At the HSE06 level, a N-on-O substitution neighboring a F-on-O substitution in wurtzite zinc oxide (ground-state configuration in each charge state) (remark: not checked against measurements) shows a formation energy change ΔE_form of the defect in charge state 0 for a -1.5% hydrostatic change in cell volume of 75 meV, a formation energy change ΔE_form of the defect in charge state 0 for a +1.5% hydrostatic change in cell volume of -78 meV, a formation enthalpy change of the defect in charge state 0 with -2% equibiaxial strain in the (001) plane of 103 meV, a formation enthalpy change of the defect in charge state 0 with +2% equibiaxial strain in the (001) plane of -125 meV, a formation energy at -1% strain under [100] uniaxial stress relative to the unstrained crystal, charge state 0, energetically most favourable orientation of 12 meV and a formation energy at +1% strain under [100] uniaxial stress relative to the unstrained crystal, charge state 0, energetically most favourable orientation of -18 meV.
At the HSE06 level, a C-on-O substitution neighboring a C-on-O substitution in c-indium oxide (ground-state configuration in each charge state) (remark: not checked against measurements) shows a hydrostatic strain-induced shift in formation energy for charge state q = +2 at ΔV/V = -1.5%, with E_F at the valence band maximum of 170 meV, a hydrostatic strain-induced shift in formation energy for charge state q = +2 at ΔV/V = +1.5%, with E_F at the valence band maximum of -172 meV, an E_f(ε) − E_f(0) for charge state q = +2 with E_F at the VBM, biaxial strain ε = -2% in the (001) plane, most favorable orientation of 70 meV, an E_f(ε) − E_f(0) for charge state q = +2 with E_F at the VBM, biaxial strain ε = +2% in the (001) plane, most favorable orientation of -364 meV, a formation energy at -1% strain under [110] uniaxial stress relative to the unstrained crystal, charge state +2, energetically most favourable orientation, Fermi level at the valence band maximum of -24 meV and a formation energy at +1% strain under [110] uniaxial stress relative to the unstrained crystal, charge state +2, energetically most favourable orientation, Fermi level at the valence band maximum of -65 meV.
According to HSE06, an Os-on-Zr substitution in monoclinic zirconia (ground-state configuration in each charge state) (remark: the supercell may bias an open shell's anisotropy; not checked against measurements) has a hydrostatic strain-induced shift in formation energy for charge state q = -1 at ΔV/V = -1.5%, with E_F at the valence band maximum of 7 meV, a hydrostatic strain-induced shift in formation energy for charge state q = -1 at ΔV/V = +1.5%, with E_F at the valence band maximum of 18 meV, a ΔE_form (-2% biaxial strain, (001) plane, q = -1, E_F at VBM) of -12 meV, a ΔE_form (+2% biaxial strain, (001) plane, q = -1, E_F at VBM) of 32 meV, a strain-induced shift in formation energy for charge state q = -1 with E_F at the valence band maximum, uniaxial stress along [100], ε = -1% of 42 meV and a strain-induced shift in formation energy for charge state q = -1 with E_F at the valence band maximum, uniaxial stress along [100], ε = +1% of -40 meV.
According to HSE06, Mg on Hf's site next to interstitial H in HfO2 (Pca21) (in its lowest form at each charge) (remark: not checked against measurements) has a hydrostatic strain-induced shift in formation energy for charge state q = -1 at ΔV/V = -1.5%, with E_F at the valence band maximum of 40 meV, a hydrostatic strain-induced shift in formation energy for charge state q = -1 at ΔV/V = +1.5%, with E_F at the valence band maximum of -46 meV, a ΔE_form (-2% biaxial strain, (001) plane, q = -1, E_F at VBM) of -35 meV, a ΔE_form (+2% biaxial strain, (001) plane, q = -1, E_F at VBM) of -51 meV, a strain-induced shift in formation energy for charge state q = -1 with E_F at the valence band maximum, uniaxial stress along [100], ε = -1% of -15 meV and a strain-induced shift in formation energy for charge state q = -1 with E_F at the valence band maximum, uniaxial stress along [100], ε = +1% of 9 meV.
According to HSE06, a F interstitial defect neighboring a F-on-O substitution in monoclinic IGZO (InGaZnO4) (P2/m) (cation-ordered supercell, global-minimum configuration found per charge state) (remark: the supercell may bias an open shell's anisotropy; not checked against measurements) has a hydrostatic strain-induced shift in formation energy for charge state q = +2 at ΔV/V = -1.5%, with E_F at the valence band maximum of 265 meV, a hydrostatic strain-induced shift in formation energy for charge state q = +2 at ΔV/V = +1.5%, with E_F at the valence band maximum of -264 meV, a ΔE_form (-2% biaxial strain, (001) plane, q = +2, E_F at VBM) of 265 meV, a ΔE_form (+2% biaxial strain, (001) plane, q = +2, E_F at VBM) of -192 meV, a strain-induced shift in formation energy for charge state q = +2 with E_F at the valence band maximum, uniaxial stress along [100], ε = -1% of 50 meV and a strain-induced shift in formation energy for charge state q = +2 with E_F at the valence band maximum, uniaxial stress along [100], ε = +1% of -47 meV.
According to HSE06, a Sn-on-Hf substitution in tetragonal hafnium silicate (HfSiO4) (I41/amd) (ground-state configuration in each charge state) (remark: not checked against measurements) has a hydrostatic strain-induced shift in formation energy for charge state q = -2 at ΔV/V = -1.5%, with E_F at the valence band maximum of 408 meV, a hydrostatic strain-induced shift in formation energy for charge state q = -2 at ΔV/V = +1.5%, with E_F at the valence band maximum of -411 meV, a ΔE_form (-2% biaxial strain, (001) plane, q = -2, E_F at VBM) of 710 meV, a ΔE_form (+2% biaxial strain, (001) plane, q = -2, E_F at VBM) of -698 meV, a formation energy at -1% strain under [100] uniaxial stress relative to the unstrained crystal, charge state -2, energetically most favourable orientation, Fermi level at the valence band maximum of 165 meV and a formation energy at +1% strain under [100] uniaxial stress relative to the unstrained crystal, charge state -2, energetically most favourable orientation, Fermi level at the valence band maximum of -168 meV.
According to HSE06, a Cu interstitial defect neighboring a substitutional Al dopant in diamond cubic silicon (ground-state configuration in each charge state) has a formation energy change ΔE_form of the defect in charge state 0 for a -1.5% hydrostatic change in cell volume of 96 meV, a formation energy change ΔE_form of the defect in charge state 0 for a +1.5% hydrostatic change in cell volume of -94 meV, a formation energy relative to the unstrained crystal at -2% biaxial strain in the (001) plane, most stable orientation, defect charge 0 of 154 meV, a formation energy relative to the unstrained crystal at +2% biaxial strain in the (001) plane, most stable orientation, defect charge 0 of -165 meV, a formation energy at -1% strain under [110] uniaxial stress relative to the unstrained crystal, charge state 0, energetically most favourable orientation of 27 meV and a formation energy at +1% strain under [110] uniaxial stress relative to the unstrained crystal, charge state 0, energetically most favourable orientation of -47 meV.
At the PBEsol level, a Be-on-Ni substitution in B2 nickel monoaluminide (Pm-3m) (remark: not checked against measurements) shows a hydrostatic strain-induced shift in formation energy at ΔV/V = -1.5% of -3 meV, a hydrostatic strain-induced shift in formation energy at ΔV/V = +1.5% of 0 meV, a strain-induced change in formation energy, (001) biaxial strain of -2% of -10 meV, a strain-induced change in formation energy, (001) biaxial strain of +2% of -9 meV, a strain-induced shift in formation energy, uniaxial stress along [100], ε = -1% of -2 meV and a strain-induced shift in formation energy, uniaxial stress along [100], ε = +1% of -1 meV.
At the HSE06 level, a vacancy of N next to interstitial H in BN (F-43m) (in its lowest form at each charge) (remark: not checked against measurements) shows a formation energy change ΔE_form of the defect in charge state 0 for a -1.5% hydrostatic change in cell volume of 49 meV, a formation energy change ΔE_form of the defect in charge state 0 for a +1.5% hydrostatic change in cell volume of -57 meV, a formation energy relative to the unstrained crystal at +2% biaxial strain in the (001) plane, most stable orientation, defect charge 0 of -181 meV, a formation energy at -1% strain under [110] uniaxial stress relative to the unstrained crystal, charge state 0, energetically most favourable orientation of -90 meV and a formation energy at +1% strain under [110] uniaxial stress relative to the unstrained crystal, charge state 0, energetically most favourable orientation of -140 meV.
According to HSE06, Sb on N's site in wurtzite GaN (P63mc) (in its lowest form at each charge) (remark: not checked against measurements) has a hydrostatic strain-induced shift in formation energy for charge state q = +1 at ΔV/V = -1.5%, with E_F at the valence band maximum of 442 meV, a hydrostatic strain-induced shift in formation energy for charge state q = +1 at ΔV/V = +1.5%, with E_F at the valence band maximum of -430 meV, a ΔE_form (-2% biaxial strain, (001) plane, q = +1, E_F at VBM) of 846 meV, a ΔE_form (+2% biaxial strain, (001) plane, q = +1, E_F at VBM) of -904 meV, a formation energy at -1% strain under [100] uniaxial stress relative to the unstrained crystal, charge state +1, energetically most favourable orientation, Fermi level at the valence band maximum of 126 meV and a formation energy at +1% strain under [100] uniaxial stress relative to the unstrained crystal, charge state +1, energetically most favourable orientation, Fermi level at the valence band maximum of -148 meV.
At the PBEsol level, a substitutional Ag dopant in cubic molybdenum (Mo) (Im-3m) (remark: this method missed its lab check) shows a hydrostatic strain-induced shift in formation energy at ΔV/V = -1.5% of 27 meV, a hydrostatic strain-induced shift in formation energy at ΔV/V = +1.5% of -31 meV, a strain-induced change in formation energy, (110) biaxial strain of -2% of 36 meV, a strain-induced change in formation energy, (110) biaxial strain of +2% of -52 meV, a strain-induced shift in formation energy, uniaxial stress along [100], ε = -1% of 2 meV and a strain-induced shift in formation energy, uniaxial stress along [100], ε = +1% of -17 meV.
At the HSE06 level, a W interstitial defect in 4H-silicon carbide (P63mc) (ground-state configuration in each charge state) (remark: not checked against measurements) shows a hydrostatic strain-induced shift in formation energy for charge state q = +2 at ΔV/V = -1.5%, with E_F at the valence band maximum of 340 meV, a hydrostatic strain-induced shift in formation energy for charge state q = +2 at ΔV/V = +1.5%, with E_F at the valence band maximum of -329 meV, a ΔE_form (-2% biaxial strain, (001) plane, q = +2, E_F at VBM) of 953 meV, a ΔE_form (+2% biaxial strain, (001) plane, q = +2, E_F at VBM) of -608 meV, a formation energy at -1% strain under [100] uniaxial stress relative to the unstrained crystal, charge state +2, energetically most favourable orientation, Fermi level at the valence band maximum of 272 meV and a formation energy at +1% strain under [100] uniaxial stress relative to the unstrained crystal, charge state +2, energetically most favourable orientation, Fermi level at the valence band maximum of -94 meV.
At the HSE06 level, a substitutional Cd dopant in cubic diamond (carbon) (ground-state configuration in each charge state) shows a hydrostatic strain-induced shift in formation energy for charge state q = -1 at ΔV/V = -1.5%, with E_F at the valence band maximum of 684 meV, a hydrostatic strain-induced shift in formation energy for charge state q = -1 at ΔV/V = +1.5%, with E_F at the valence band maximum of -668 meV, an E_f(ε) − E_f(0) for charge state q = -1 with E_F at the VBM, biaxial strain ε = -2% in the (001) plane, most favorable orientation of 1365 meV, an E_f(ε) − E_f(0) for charge state q = -1 with E_F at the VBM, biaxial strain ε = +2% in the (001) plane, most favorable orientation of -1977 meV, a formation energy at -1% strain under [110] uniaxial stress relative to the unstrained crystal, charge state -1, energetically most favourable orientation, Fermi level at the valence band maximum of 262 meV and a formation energy at +1% strain under [110] uniaxial stress relative to the unstrained crystal, charge state -1, energetically most favourable orientation, Fermi level at the valence band maximum of -499 meV.
According to HSE06, a H interstitial defect neighboring a Si-on-Al substitution in alpha-alumina (ground-state configuration in each charge state) (remark: the supercell may bias an open shell's anisotropy; not checked against measurements) has a hydrostatic strain-induced shift in formation energy for charge state q = -1 at ΔV/V = -1.5%, with E_F at the valence band maximum of 241 meV, a hydrostatic strain-induced shift in formation energy for charge state q = -1 at ΔV/V = +1.5%, with E_F at the valence band maximum of -240 meV, a ΔE_form (-2% biaxial strain, (001) plane, q = -1, E_F at VBM) of 491 meV, a ΔE_form (+2% biaxial strain, (001) plane, q = -1, E_F at VBM) of -714 meV, a formation energy at -1% strain under [100] uniaxial stress relative to the unstrained crystal, charge state -1, energetically most favourable orientation, Fermi level at the valence band maximum of 84 meV and a formation energy at +1% strain under [100] uniaxial stress relative to the unstrained crystal, charge state -1, energetically most favourable orientation, Fermi level at the valence band maximum of -128 meV.
According to PBEsol, a B-on-Si substitution in ε-cobalt monosilicide (remark: not checked against measurements) has a hydrostatic strain-induced shift in formation energy at ΔV/V = -1.5% of -113 meV, a hydrostatic strain-induced shift in formation energy at ΔV/V = +1.5% of 106 meV, a strain-induced change in formation energy, (001) biaxial strain of -2% of -215 meV, a strain-induced change in formation energy, (001) biaxial strain of +2% of 140 meV, a strain-induced shift in formation energy, uniaxial stress along [100], ε = -1% of -36 meV and a strain-induced shift in formation energy, uniaxial stress along [100], ε = +1% of 28 meV.
At the HSE06 level, the Hf vacancy in monoclinic HZO (HfZrO4) (Pc) (ordered alloy, lowest-energy configuration for each charge state) (remark: not checked against measurements) shows a hydrostatic strain-induced shift in formation energy for charge state q = -4 at ΔV/V = -1.5%, with E_F at the valence band maximum of 217 meV, a hydrostatic strain-induced shift in formation energy for charge state q = -4 at ΔV/V = +1.5%, with E_F at the valence band maximum of -220 meV, a ΔE_form (-2% biaxial strain, (001) plane, q = -4, E_F at VBM) of 175 meV, a ΔE_form (+2% biaxial strain, (001) plane, q = -4, E_F at VBM) of -323 meV, a strain-induced shift in formation energy for charge state q = -4 with E_F at the valence band maximum, uniaxial stress along [100], ε = -1% of -42 meV and a strain-induced shift in formation energy for charge state q = -4 with E_F at the valence band maximum, uniaxial stress along [100], ε = +1% of 24 meV.